Computed values

A free-standing [100] NW (diameter 1.24 nm) of TaAs (I41md, #109) (wire stoichiometry Ta12As12, 24 atoms in the 1D unit cell, temperature 300 K, axial current flow) was studied in PBEsol on rescaled r2SCAN geometries (remark: not checked against measurements; partly reconstructed from the ideal cut; its moments gain little, and may vanish with more k-points), where its ballistic quantum conductance at ΔE_F = -0.2 eV equals 1.71 G₀, its ballistic quantum conductance at ΔE_F = -0.1 eV equals 2.10 G₀, its ballistic quantum conductance at ΔE_F = +0.1 eV equals 3.06 G₀ and its ballistic quantum conductance at ΔE_F = +0.2 eV equals 4.43 G₀.